Computed values

At the DFT-r2SCAN level, Si: silicon with 2 As added and 3 Si removed, structure 9ec2f4 shows an energy from the start of -0.54 eV.

According to DFT-r2SCAN, HfO2: the (−111) surface of monoclinic HfO2 with 1 Cl, 1 O and 3 H added, structure c4ddad has an energy from the start of -5.34 eV.

According to PBEsol, AlN: AlN with 1 B, 1 Sc and 1 H added, and 2 Al removed, in charge state −1, structure 7a395b has an energy from the start of -1.82 eV.

At the PBEsol level, SiC: 4H-SiC with 2 N and 1 H added, and 3 C removed, in charge state +1, structure a0f091 shows an energy from the start of -1.95 eV.